1. Li2TlPuCl8 (Cmmm): r2SCAN+rVV10 site moments (Pu) 4.66 μB
2. KEuF4 (Pnma): r2SCAN meta-GGA site moments (Eu) 5.88 μB
3. VCo2Ni8 (C2/m): r2SCAN meta-GGA site moments (V) -0.50 μB, site moments (Co) 2.01 μB
4. Cs3PdS2 (R-3c): r2SCAN+rVV10 site moments (Pd) 0.45 μB, site moments (S) 0.14 μB
5. KCrGeS3 (P21/m): r2SCAN meta-GGA site moments (Cr) 2.78 μB
6. FeCoNi3 (Cmcm): r2SCAN meta-GGA site moments (Fe) 3.07 μB, site moments (Co) 1.97 μB
7. Fe5Zn4 (I4/mmm): r2SCAN meta-GGA site moments (Zn) -0.06 μB
8. Hf2MnZn (P4/mmm): r2SCAN meta-GGA site moments (Hf) -0.38 μB, site moments (Mn) 3.20 μB, site moments (Zn) -0.04 μB